[r2SCAN+rVV10] Cu(111) (clean surface), reaction HfCp(NMe2)3 → Hf(C5H5)(NMe2)2* + NMe2* (HfCp(NMe2)3 = (cyclopentadienyl)tris(dimethylamido)hafnium) at a full inhibitor layer of hexafluoroacetylacetone (enol) (bound by Hhfac → C5HO2F6* + ½ H2; 2.7 per nm²), less one molecule per cell,, 1.48 nm² cell (remark: an unconfirmed saddle; the inhibitors move aside, over an unknown barrier): q_Bader of the reacting Cu atom at the transition state = 0.22 e, q_Bader of the reacting Hf atom at the transition state = 2.27 e, q_Bader of the reacting N atom at the transition state = -1.12 e